Calculated properties

formula	system	method	remark	Gibbs free energy increase at 25 °C between the two points that define the ωB97M-V barrier [kJ mol⁻¹]
wet-chemical oxidation of the silicon–germanium bond in Si(OH)3–Ge(SiH3)3 (SiGe cluster model) by aqueous peracetic acid	stepwise oxidation mechanism, 3 additional explicit waters, etchant concentration 1 mol/L	B3LYP-D4/C-PCM	this method missed its lab check; ωB97M-V's barriers for Ge and SiGe are far above those from measured etch rates	56.1